{"compound": "hexagonal Sr3NbN3", "space_group": "P63/m", "method": "r²SCAN", "elastic shear modulus [GPa]": 20.0, "Young modulus [GPa]": 54.2, "Poisson ratio": 0.35, "density [g/cm3]": 4.46, "bulk modulus [GPa]": 61.1, "A_U": 4.9}